First-principles data

| Crystal | Space group | Functional | Result |
|---|---|---|---|
| monoclinic CuInCrTe3 | #11 | DFT-HSE06 | computed electronic band gap 0.0 eV |
| TlCuPS3 | P21/c | r2SCAN + SOC | VB spin splitting 0.00 meV; spin-splitting parameter α of the valence band 0.00 eV Å; conduction-band spin splitting 0.00 meV; conduction-band spin-splitting constant α 0.00 eV Å |
| ZrGeTeSe3 | Cmc21 | r2SCAN+rVV10 shifted to the HSE06 gap | long-wavelength refractive index 3.07; high-frequency dielectric constant 9.40; refractive index at a wavelength of 589 nm 3.59; long-wavelength Δn 0.279; birefringence at a wavelength of 589 nm 0.630; direct absorption onset at α = 1 μm⁻¹ 1.76 eV |
| orthorhombic Ca3GaP3 | #64 | DFT-r2SCAN | E_form -1.2 eV atom⁻¹ |
| Ti2Ni9In | P4/mmm | DFT-r2SCAN | magnetic moment on the titanium atom -0.05 μB |
| Ca2LaCuSe4 | Cmcm | r2SCAN+rVV10 | mean net atomic charge of Ca from Bader analysis 1.48 e; mean net atomic charge of La from Bader analysis 1.86 e; mean net atomic charge of Cu from Bader analysis 0.32 e; mean net atomic charge of Se from Bader analysis -1.28 e |
| tetragonal Hf2Cu2Ga | #127 | DFT-r2SCAN | 5d orbital population per Hf atom (occupied states) 3.1; Hf 5d-band center vs. EF (occupied states) -2.16 eV; 3d orbital population per Cu atom (occupied states) 9.6; Cu 3d-band center vs. EF (occupied states) -3.71 eV; 4s orbital population per Ga atom (occupied states) 1.2; Ga 4s-band center vs. EF (occupied states) -6.94 eV |
| Ba2CaF6 | Immm | DFT-r2SCAN | incompressibility 68 GPa |